Simulation summary

Q: What does GGA-PBEsol give for VTaCO [P-6m2, No. 187]?
A: The calculated energy band gap is 0.00 eV.

Q: What does GGA-PBEsol give for K2AcLaO4 [P2/m]?
A: The calculated energy band gap is 3.34 eV.

Task: estimate the B3LYP result for cesium lead chloride (CsPbCl3) [Cmcm, No. 63].
Answer: calculated energy band gap 4.62 eV

Task: estimate the HISS result for AuNi3 [Pm-3m].
Answer: calculated energy band gap 0.00 eV

Q: What does LDA give for Cu2CdGeS2Se2 [Fmm2, No. 42] (under biaxial strain of -3.6% in the (001) plane) (remark: doubtful: the gap is so narrow that the bands may be crossed or inverted)?
A: The calculated energy band gap is 0.11 eV.

Q: What does evGW0@PBEsol give for Tl2HSeBr [P2_1/m, No. 11]?
A: The calculated energy band gap is 2.61 eV.

Q: What does DD-RSH-CAM give for hexagonal CdSe (under biaxial strain of -1% in the (11-20) plane)?
A: The calculated energy band gap is 1.73 eV.
In the lab, unstrained CdSe (hexagonal, P63mc) shows a band gap of 1.7 eV.

Q: What does HSE give for gadolinium boride (Gd2B) [R-3m, No. 166]?
A: The calculated energy band gap is 0.00 eV.